Simulation summary

OH⁻-induced rupture of the Ge–Ge bond in the model SiGe cluster Ge(SiH3)2(OH)-GeH3 in water, 3 further explicit waters, etchant at 1 mol/L, associative path
functional: PBE0-D3(BJ)/SMD//B3LYP-D4
remark: this method missed its lab check; ωB97M-V's barriers for Ge and SiGe are far above those from measured etch rates
Gibbs energy barrier at 25 °C (largest rise from the reactants or any minimum reached first): 83.3 kJ/mol
log10 of the Eyring rate per bond in s⁻¹ (25 °C, 1 mol/L of etchant): -1.8

Si-Si scission by HF2⁻(aq) (Si model cluster: SiH(SiH3)2-SiH3), 4 further explicit waters, etchant at 1 mol/L, associative path
functional: ωB97M-V/SMD//B3LYP-D4
remark: this method missed its lab check
Gibbs energy barrier at 25 °C (largest rise from the reactants or any minimum reached first): 120.5 kJ/mol
log10 of the Eyring rate per bond in s⁻¹ (25 °C, 1 mol/L of etchant): -8.3
log10 of the second-order Eyring rate constant per bond in L mol⁻¹ s⁻¹ (25 °C, dilute limit): -8.3